Simulation summary

| crystal | space group | system | theory | remark | result |
|---|---|---|---|---|---|
| gallium monoarsenide | - | (N_As–V_As) defect complex, charge -1, C1 symmetry, local vibrational mode: the 3rd highest of 3 | r²SCAN | - | harmonic vibrational frequency 407 cm⁻¹; harmonic wavenumber for a supercell of 64 lattice sites with single-k-point sampling 418 cm⁻¹; ν̃_harm (¹⁴N → ¹⁵N at the defect's N) 395 cm⁻¹ |
| t-phase Hf0.5Zr0.5O2 (P42/nmc) with 6.25% Gd (cation-site basis) and 1.56% compensating O vacancies (O-site basis) | - | lattice-matched to the polar phase's (111) plane under -2% biaxial strain, own minimum-energy orientation, cation disorder from a single Hf15Zr15Gd2O63 SQS | r2SCAN+rVV10 | the tetragonal cell is distorted, and is tetragonal only on average | effective coordination number of oxygen 3.3; d_mean(O), bond length 2.143 Å |
| dissociation of adsorbed CH2CHC into adsorbed CHCHC and an adsorbed H atom on Al-terminated γ-TiAl(110) | - | - | r2SCAN+rVV10//rev-vdW-DF2 | not checked against measurements; the slab's lower magnetic state isn't used | reaction energy with each species adsorbed separately -0.47 eV |
| amorphous HfO2 with 6.7 OH/nm² | - | reaction [C5H7O2]* + Hf(NMe2)4 → NMe2* + [C5H7O2]Hf(NMe2)3* (Hf(NMe2)4 = tetrakis(dimethylamido)hafnium) at a full inhibitor layer of acetylacetone (enol) (bound by Hacac + OH* → C5H7O2* + H2O; 3.3 per nm²), lateral cell area: 1.19 nm² | rev-vdW-DF2//r2SCAN+rVV10 | not checked against measurements; from a constrained structure, not a true saddle; one patch of a glass that a learned potential made | transition-state energy referenced to the reactants at infinite separation 1.61 eV; E_a from the adsorbed state 2.24 eV |
| α-cristobalite SiO2(101) with 4.9 single silanols per nm² | - | etch step (*CH2)2(*O)SiF + H2O(g) → (*CH2)(*O)SiF(OH) + *CH3 (H2O breaking the Si-C back bond; CH2 in place of two of the site's O neighbours), 1.63 nm² cell | r2SCAN+rVV10 | not checked against measurements | adsorption energy of the unreacted molecule (negative = exothermic) -0.61 eV; reaction energy with the separated reactants as the zero of energy -0.64 eV |
| a-Al2O3/(-201) β-Ga2O3 heterostructure | - | Ga atom (bonded to 6 O at 1.91 to 2.22 Å; 0.1 Å into the β-Ga2O3 from the interface) in a stack | r2SCAN ΔSCF on HSE06 geometries | atoms' shifts narrowly missed their lab check; one small model of the interface; the glass has partly ordered | ΔBE of Ga 2p (reference: mean line inside β-Ga2O3) -0.29 eV |
| amorphous indium gallium oxide with an atomic In:Ga ratio of 1:5 | - | O atom (neighbours Ga at 1.86 Å (which has 4 O), Ga at 1.90 Å (4 O), In at 2.10 Å (5 O); 2.21 Å from the defect) at an O vacancy holding one H (charge +1; as H on metal; the missing O was bonded to 3 Ga; nearest metals Ga at 1.9 Å, Ga at 2.1 Å, Ga at 2.3 Å, In at 3.0 Å and Ga at 3.4 Å) | r²SCAN | such values missed their lab check; a learned potential made the glass | oxygen-17 quadrupolar coupling C_Q 5.71 MHz; quadrupolar asymmetry 0.74 |
| single N-for-O substitution in amorphous-phase InGaZnO4 | - | - | HSE | a learned potential made the glass; not checked against measurements, and a related check on crystals missed; a single hole may be bound too weakly | site-to-site standard deviation of the +1/0 thermodynamic transition level 0.38 eV; site-to-site standard deviation of the 0/-1 thermodynamic transition level 0.32 eV; site-to-site spread (1σ) in the (+1/0) defect level position above E_v 0.40 eV; site-to-site spread (1σ) in the (0/-1) defect level position above E_v 0.32 eV |
| bare buckled-dimer Si(100), p(2×2) cell, following bromine adsorption to 1.7 × 10¹⁴ cm⁻² | - | lateral cell area of 1.18 nm² | r2SCAN+rVV10 | - | N_broken (back bonds, per cell) 0.0 |
| beta-Si3N4 | P63/m | interstitial Zn, charge +2, no free-carrier scattering, 1e20 defects/cm³, averaged over directions | r2SCAN + T-matrix and Boltzmann transport | this method missed its lab check on dopants that give free carriers; the defect's scattering is probably a little low; this method makes the pure crystal's conductivity far too high; rough, as an atom is too loosely held to be harmonic | additional thermal resistivity at 300 K 2.8 m K/kW |
| dissociation of adsorbed MoOBr3 into adsorbed MoBr3 and O on Mo(110) | - | - | rev-vdW-DF2 | this method missed its lab check; a reactant or product has no intact minimum; further bonds break past the saddle | E_a from the adsorbed reactant 0.67 eV |
| amorphous In-Zn oxide (In:Zn = 5:1) | - | O atom (bonded to 4 In; 3.65 Å from the defect) at interstitial H (charge +1; as a hydroxyl; nearest metals In at 2.4 Å, In at 2.5 Å, In at 2.6 Å, In at 2.8 Å and In at 3.3 Å) | r²SCAN | such values missed their lab check; a learned potential made the glass | oxygen-17 quadrupolar coupling C_Q -2.97 MHz; quadrupolar asymmetry 0.89 |
| initially bare InP(110), after adsorbing 16.3 F per nm² | - | 1.47 nm² cell | rev-vdW-DF2//r2SCAN+rVV10 | a rebuilt layer, which a real surface needn't reach; r2SCAN+rVV10 missed its lab check on level shifts | modification-induced vacuum level shift, measured against the potential deep inside the slab 0.61 eV |
| threefold-coordinated Si atom bonded to two Si and one O, close to the HfO2/Si(001) interface | - | 0.4 Å into the Si from interface 1, the upper (001) face of Si against HfO2, total charge 0, reaction: Si• + H2 → Si-H + H | LC-ωPBE | one path at one site in one model; the released atom ends up bonded, not free; an end point may not be fully relaxed; the same calculation in HSE06 missed its lab check | initial-state energy relative to the isolated neutral dangling bond and gas-phase H2 0.22 eV; total-energy change from separated reactants to separated products 0.81 eV |
| pristine Cu(111) | - | reaction HfCp(NMe2)3 → C11H22HfN3* + H* (by C-H scission; HfCp(NMe2)3 = (cyclopentadienyl)tris(dimethylamido)hafnium) at a full inhibitor layer of acetic acid (bound by AcOH → C2H3O2* + ½ H2; 6.7 per nm²), in-plane cell area 1.48 nm², pressure of the gas 10 Pa | transition-state theory on optB88-vdW//r2SCAN+rVV10 | not checked against measurements; the inhibitors move aside, over an unknown barrier; with estimated vibrations | activation energy for reaction out of the adsorbed state from the Arrhenius equation at 250 °C 2.22 eV; common logarithm of the forward reaction rate coefficient (per second, from the adsorbed state) at 250 °C -8.6; log10 of the reaction probability per surface collision at 250 °C -21.4 |
| stack of monoclinic HfO2(010) between W(110) electrodes with 5.6 more O per nm² | - | int. 2 | GGA-PBEsol | one small model of the interface; the same calculation in HSE06 failed its lab check | n-type Schottky barrier height (metal Fermi level to oxide CBM) 1.22 eV |
| Si dangling bond (Si_3≡Si•) with added H near the Al2O3/Si(001) interface | - | 0.9 Å below the upper Al2O3/Si(001) interface (interface 1), in the Si | HSE | one site in one model; a lower structure may be missing; this method missed its lab check | energy required to remove the H atom to a free neutral atom at fixed defect charge 0 3.15 eV; binding energy relative to an isolated H atom with the Fermi level at the Si valence band maximum (positive = bound) 3.10 eV; binding energy relative to an isolated H atom with the Fermi level at Si midgap (positive = bound) 3.15 eV; H detachment energy to a free atom (electron chemical potential at the Si conduction band bottom, positive if bound) 2.62 eV |
| bare Ru(0001) surface | - | Ta atom (in C8H24N4Ta; bonded to 4 N, and to Ru of the surface) of reacted Ta(NMe2)5 (split into C8H24N4Ta (on Ru) and C2H6N (on Ru)), areal coverage of 0.99 per square nanometer | PBEsol ΔSCF on r2SCAN+rVV10 geometries | not checked against measurements; other products may be lower; less sure for a transition metal in a compound | core-level Ta 4f7/2 binding-energy shift (relative to Ta bonded to 5 N in gaseous Ta(NMe2)5, after adding the adsorbate-free surface's work function) -0.05 eV |
| gaseous OsO3F2 | - | name: difluorotrioxoosmium | ωB97M-V//ωB97X-D3(BJ) | not checked against measurements; the double hybrid and the other functionals disagree | first adiabatic ionization energy 12.21 eV; anion vertical detachment energy 4.56 eV |
| YF3(010) | - | reaction Y* + F* + H(Me2amd)(g) → Y(Me2amd)* + HF(g) (Me2amd = N,N'-dimethylacetamidinate) at a top Y atom (originally bonded to 8 F), 1.66 nm² cell | RPBE//r2SCAN+rVV10 | not checked against measurements | energy of reaction for ligand uptake 1.54 eV |
| the gas-phase dissociative electron attachment e⁻ + ScBr3 → ScBr2 + Br⁻ | - | - | CCSD(T)//ωB97X-D3(BJ) | not checked against measurements | thermochemical reaction threshold ΔE(0 K) 1.42 eV |
| PO adsorbed on Co(0001) | - | - | optB88-vdW//rev-vdW-DF2 | the same calculation in rev-vdW-DF2 missed its lab check | E_form (ref. H2O(g), PH3(g), H2(g)) -1.52 eV |
| am-In2O3 | - | In atom (bonded to 5 O at 2.10 to 2.20 Å), defect-free quenched configuration #1 | LAK on r2SCAN geometries | such values missed their lab check, which had only other elements; a learned potential made the glass | ¹¹⁵In NQCC (C_Q) 166 MHz |
| aluminium | Fm-3m, no. 225 | (111) cleavage through a layer of interstitial H, H coverage 4.84 atoms nm⁻² or 1 per 3 primitive 1×1 cells, no net cell charge, cleavage through a 2.30 Å interlayer gap | PBEsol on rescaled r2SCAN geometries | not checked against measurements | change in the work of rigid separation from the pure host value, per hydrogen atom -0.42 eV; maximum traction under rigid separation (estimated at the r2SCAN peak-traction opening) 10.2 GPa; relative change in peak traction compared with the pure crystal, estimated at the r2SCAN peak opening -16.8 % |
| a free-standing (101) film of 6 cation layers cut from tetragonal (P42/nmc) Hf0.5Zr0.5O2 | - | indexed on a 3.6 × 3.6 × 5.2 Å cell, Hf and Zr in alternate planes, bare | r2SCAN+rVV10 | not checked against measurements; the k-mesh can miss a band edge | electron affinity (EA) based on the bulk conduction band edge, averaged over the top and bottom surfaces 2.80 eV |
| SiF2I_ad → SiFI_ad + F_ad on TiSi2(021) (C49 phase, Si termination, axes b > c > a) | - | - | harmonic transition-state theory on r2SCAN+rVV10//rev-vdW-DF2 | the same calculation in rev-vdW-DF2 missed its lab check on barriers | base-10 logarithm of the per-site reverse rate constant in s⁻¹ at 300 °C and unit coverages 4.7 |
| gas-phase ion-pair formation e⁻ + MgMeCl → MgCl⁺ + CH3⁻ + e⁻ | - | - | r2SCAN-D4//ωB97X-D3(BJ) | not checked against measurements | thermochemical reaction threshold ΔE(0 K) 10.37 eV |
| cubic diamond (carbon) | - | Al_C center, charge state +1, S = 1, approximately C_3v symmetry | PBEsol on HSE06 geometries | such values missed their lab check; probably depends on the cell's size; not corrected for spin contamination | ZFS parameter D (spin-spin only) 832 MHz; absolute value of the rhombic ZFS parameter E (spin-spin part) 0.00 MHz |
| oxygen vacancy in amorphous In–Ga–Zn–O (In:Ga:Zn = 1:3:6) | - | simulation cell of 154 atoms, sample ID 7, Fermi level at the conduction band bottom, energies vs. ½O2 | DD-PBE0 | a learned potential made the glass; not checked against measurements | minimum formation energy among the sites for charge +2 3.83 eV; minimum formation energy among the sites for charge 0 2.44 eV |
| dissociation of adsorbed SiFCH3 into adsorbed CH3 and SiF on Si-terminated hexagonal MoSi2(10-11) | - | - | rev-vdW-DF2 | this method missed its lab check | E_a from the adsorbed reactant 1.11 eV |
| AlMe2(OiPr) adsorbed on bare Ti(0001) | - | undissociated, 0.84 molecules/nm² | r2SCAN+rVV10 | the slab's magnetism is unchecked; the slab's magnetism is probably much exaggerated; at best metastable, as a reacted form is lower in r2SCAN+rVV10 | shortest bond length between an Al atom of the adsorbate and an Ti atom of the surface 2.62 Å; shortest bond length between an C atom of the adsorbate and an Ti atom of the surface 2.36 Å; shortest bond length between an O atom of the adsorbate and an Ti atom of the surface 2.12 Å; shortest bond length between an H atom of the adsorbate and an Ti atom of the surface 2.03 Å; maximum change in Al–O bond length upon adsorption 0.239 Å; maximum change in Al–C bond length upon adsorption 0.218 Å |
| conversion of aqueous [Ru(CH3N5)(OH)(H2O)4]²⁺ to [Ru(CH3N5)2(OH)2(H2O)2]⁺ by uptake of CH2N5⁻ and loss of H2O | - | ligand, in any protonation state: 5-aminotetrazolate | r2SCAN-D4/SMD//B3LYP-D4 with no outer waters | the same calculation in ωB97M-V/SMD missed its lab check; the method's mean absolute error on like measurements is 8.8 log units | log stability constant (log₁₀ K) at 25 °C 18.0 |